CoNiGeSi [No. 26], -1.5% equibiaxial strain in (100) | GGA-PBE | longest distance from Si to its first shell of neighbours: 2.751 Å | strain normal to the (100) plane: 2.626 %
RuCoNi2Si8 [No. 10], -1.5% equibiaxial strain in (001) | GGA-PBE | longest distance from Si to its first shell of neighbours: 2.985 Å | strain normal to the (001) plane: 1.458 %
ZrTi3Si8 [No. 21], uniaxial strain ε = -1% along [100] | GGA-PBEsol | longest distance from Si to its first shell of neighbours: 3.277 Å | mean transverse strain: 0.073 %
HfTi3Si4 [No. 6], uniaxial strain ε = +3% along [010] | GGA-PBE | longest distance from Si to its first shell of neighbours: 2.833 Å | mean transverse strain: -0.822 %
Si2As3PO14 [No. 1], -2% equibiaxial strain in (001) | GGA-PBEsol | longest distance from Si to its first shell of neighbours: 1.825 Å | strain normal to the (001) plane: 1.404 %
Si7C4Ge3 [Cm], -1.5% uniaxial strain along [001] | GGA-PBE | longest distance from Si to its first shell of neighbours: 2.027 Å | mean transverse strain: 0.532 %
CrB-type calcium monosilicide [No. 63], under 8 GPa pressure | GGA-PBEsol | longest distance from Si to its first shell of neighbours: 2.368 Å | change in volume: -10.61 %
SnGe2SiO8 [P2/m], +1% biaxial strain in the (001) plane | GGA-PBEsol | longest distance from Si to its first shell of neighbours: 1.866 Å | strain normal to the (001) plane: -1.109 %
Co2NiSi6 [Immm] | GGA-PBEsol | longest distance from Si to its first shell of neighbours: 2.691 Å
W3Ge2Si4 [No. 8], under 2 GPa pressure | r²SCAN | longest distance from Si to its first shell of neighbours: 2.699 Å | change in volume: -0.899 %
Co3Ni2Si10 [No. 12], uniaxial strain ε = -1% along [001] | GGA-PBEsol | longest distance from Si to its first shell of neighbours: 2.681 Å | mean transverse strain: 0.239 %
W2MoSi6 [No. 21], +2.4% equibiaxial strain in (100) | GGA-PBEsol | longest distance from Si to its first shell of neighbours: 2.738 Å | strain normal to the (100) plane: -1.130 %
NiSi [Pmmn], +1.2% biaxial strain in the (100) plane | GGA-PBEsol | longest distance from Si to its first shell of neighbours: 2.372 Å | strain normal to the (100) plane: -1.962 %
SnSiO4 [P21], at 3 GPa | GGA-PBE | longest distance from Si to its first shell of neighbours: 1.645 Å | change in volume: -16.29 %
FeNiSi2 [No. 31], -3% equibiaxial strain in (001) | GGA-PBEsol | longest distance from Si to its first shell of neighbours: 2.516 Å | strain normal to the (001) plane: 2.667 %
Pd3Ni5Si8 [No. 8], uniaxial strain ε = -1.5% along [001] | GGA-PBE | longest distance from Si to its first shell of neighbours: 2.789 Å | mean transverse strain: 0.486 %
FeB-type TiSi [Pnma], +2% uniaxial strain along [010] | DFT-LDA | longest distance from Si to its first shell of neighbours: 2.706 Å | mean transverse strain: -0.564 %
ScSi2NbTe8 [No. 8], uniaxial strain ε = -2.25% along [010] | GGA-PBEsol | longest distance from Si to its first shell of neighbours: 2.729 Å
GeSiP2 [No. 8], +3% equibiaxial strain in (010) | GGA-PBEsol | longest distance from Si to its first shell of neighbours: 2.456 Å | strain normal to the (010) plane: -0.902 %
Co2Ni2GeSi3 [No. 6], uniaxial strain ε = -2% along [001] | GGA-PBEsol | longest distance from Si to its first shell of neighbours: 2.683 Å | mean transverse strain: 0.780 %
Li2Si2O5 [Ccc2], +2% biaxial strain in the (001) plane | GGA-PBEsol | longest distance from Si to its first shell of neighbours: 1.668 Å | strain normal to the (001) plane: -1.162 %
W3MoSi8 [No. 12], uniaxial strain ε = -0.75% along [010] | GGA-PBEsol | longest distance from Si to its first shell of neighbours: 2.621 Å | mean transverse strain: 0.146 %
Ge4Si [No. 74], -3% equibiaxial strain in (001) | GGA-PBEsol | longest distance from Si to its first shell of neighbours: 2.383 Å | strain normal to the (001) plane: 2.278 %
open-framework Si (Si24) [Cmcm], -3.6% uniaxial strain along [010] | GGA-PBE | longest distance from Si to its first shell of neighbours: 2.397 Å | mean transverse strain: 0.838 %
TaWMo2Si8 [No. 35], under 6 GPa pressure | GGA-PBEsol | longest distance from Si to its first shell of neighbours: 2.629 Å | change in volume: -2.618 %
Ni4SiGe3 [No. 8], uniaxial strain ε = -1.6% along [100] | GGA-PBEsol | longest distance from Si to its first shell of neighbours: 2.385 Å | mean transverse strain: 0.438 %
ZrHf3Si4 [Pmm2], at 3 GPa | GGA-PBE | longest distance from Si to its first shell of neighbours: 3.088 Å | change in volume: -3.071 %
silicon dioxide [No. 20], -3% equibiaxial strain in (100) | r²SCAN | longest distance from Si to its first shell of neighbours: 1.617 Å | strain normal to the (100) plane: -1.202 %
SiGe [No. 8], -0.8% equibiaxial strain in (001) | GGA-PBE | longest distance from Si to its first shell of neighbours: 2.450 Å | strain normal to the (001) plane: 0.311 %
Si3C2 [No. 8], uniaxial strain ε = -1.6% along [010] | GGA-PBE | longest distance from Si to its first shell of neighbours: 2.394 Å | mean transverse strain: 0.189 %
GeSi2O6 [C222] | GGA-PBEsol | longest distance from Si to its first shell of neighbours: 1.620 Å
TiNb2TaSi4 [No. 25], uniaxial strain ε = +1% along [100] | GGA-PBEsol | longest distance from Si to its first shell of neighbours: 2.961 Å | mean transverse strain: -0.478 %